First-principles data

low-density a-InGaZnO₄ model with ρ = 5.53 g·cm⁻³, Zn atom (bonded to 5 O; to 4 O without the defect; 2.61 Å from the defect) at interstitial H (charge +1; as a hydroxyl; nearest metals Zn at 2.6 Å, In at 2.7 Å, In at 2.8 Å, Ga at 3.2 Å and Ga at 3.2 Å) | r²SCAN (remark: not checked against measurements; a learned potential made the glass; includes a lasting rearrangement of the glass; without the cell's charged background, about 0.2 eV higher per unit of positive charge; with the core hole its sign may differ) | initial-state Zn 1s core-level shift (CLS) from the mean Zn binding energy in the defect-free film: -0.12 eV | initial-state Zn 1s core-level shift (CLS) from the same atom's binding energy in the pristine structure: 0.25 eV
amorphous In-Zn oxide (In:Zn = 1:3), Zn atom (bonded to 4 O; 3.74 Å from the defect) at an O vacancy holding one H (charge -1; as H on metal; the missing O was bonded to 1 In and 3 Zn; nearest metals Zn at 1.5 Å, Zn at 1.8 Å, In at 2.0 Å, Zn at 2.5 Å and Zn at 3.1 Å) | r²SCAN (remark: not checked against measurements; a learned potential made the glass; it may ionize in a larger cell; metals trap two of the electrons, and in HSE06 such forms are almost never as stable as charge +1; without the cell's charged background, about 0.2 eV higher per unit of positive charge; with the core hole its sign may differ) | initial-state Zn 1s core-level shift (CLS) from the mean Zn binding energy in the defect-free film: 0.21 eV | initial-state Zn 1s core-level shift (CLS) from the same atom's binding energy in the pristine structure: 0.03 eV
In-Ga-Zn oxide (amorphous, 1:1:4 metal atomic ratio), Zn atom (bonded to 4 O; 3.19 Å from the defect) at interstitial H (charge -1; as a hydroxyl; nearest metals Ga at 2.5 Å, In at 2.5 Å, In at 2.6 Å, In at 2.7 Å and Zn at 2.8 Å) | r²SCAN (remark: not checked against measurements; a learned potential made the glass; it may ionize in a larger cell; metals trap two of the electrons, and in HSE06 such forms are almost never as stable as charge +1; includes a lasting rearrangement of the glass; without the cell's charged background, about 0.2 eV higher per unit of positive charge; with the core hole its sign may differ) | initial-state Zn 1s core-level shift (CLS) from the mean Zn binding energy in the defect-free film: 0.10 eV | initial-state Zn 1s core-level shift (CLS) from the same atom's binding energy in the pristine structure: -0.07 eV
In-Ga-Zn oxide (amorphous, 3:1:2 metal atomic ratio), Zn atom (bonded to 4 O; 3.61 Å from the defect) at interstitial H (charge -1; as H on metal; nearest metals Zn at 1.7 Å, In at 2.0 Å, Ga at 2.9 Å, Zn at 2.9 Å and Zn at 3.2 Å) | r²SCAN (remark: not checked against measurements; a learned potential made the glass; usually not the lowest form at this charge; without the cell's charged background, about 0.2 eV higher per unit of positive charge; with the core hole its sign may differ) | initial-state Zn 1s core-level shift (CLS) from the mean Zn binding energy in the defect-free film: 0.30 eV | initial-state Zn 1s core-level shift (CLS) from the same atom's binding energy in the pristine structure: 0.04 eV